monoclinic ordered Ti0.5Zr0.5O2 (Pc) by PBEsol => mean distance from the Ti site to its 7 nearest neighbours 2.128 Å